Computed values

At the scalar-relativistic ωB97M-V level, an isolated pair of neutral Mn and Co atoms (lowest electronic state found, head-on collision, by centre-of-mass energy) (remark: not checked against measurements) shows a distance of closest approach r0 at E = 1 eV of 1.916 angstrom, a distance of closest approach r0 at E = 3 eV of 1.665 angstrom, a distance of closest approach r0 at E = 10 eV of 1.367 angstrom, a distance of closest approach r0 at E = 30 eV of 1.131 angstrom, a distance of closest approach r0 at E = 100 eV of 0.906 angstrom and a distance of closest approach r0 at E = 300 eV of 0.704 angstrom.
At the HSE06 hybrid DFT level, a near-interface O vacancy in SiO2/4H-SiC(1-100) (3.2 Å into the amorphous SiO2 from interface 2, at a site bonded to 2 Si, Fermi level at the VBM of 4H-SiC, against O2 molecules) (remark: one site in one model; not checked against measurements) shows a formation energy (q = +1) of 6.70 eV and a formation energy (q = 0) of 6.23 eV.
According to r2SCAN meta-GGA, an O atom (bonded to 2 In and 1 Ga; 3.49 Å from the defect) at an O vacancy holding one H (charge +1; as H on metal; the missing O was bonded to 4 In; nearest metals In at 2.1 Å, In at 2.2 Å, In at 2.3 Å, In at 3.0 Å and Ga at 3.3 Å) in amorphous In-Ga oxide (In:Ga = 3:1) (remark: not checked against measurements; a learned potential made the glass; without the cell's charged background, about 0.2 eV higher per unit of positive charge; with the core hole its sign may differ) has an initial-state O 1s binding energy relative to the average for oxygen in the defect-free film of -0.29 eV and an initial-state O 1s core-level binding energy shift relative to the same atom in the defect-free structure of 0.09 eV.
According to HSE06 hybrid DFT, Si on Ga's site in alpha-Ga2O3 (R-3c) has a Si–O nearest-neighbour bond length for charge +1 of 1.77 angstrom and a displacement of Si from the lattice site in charge state +1 of 0.12 angstrom.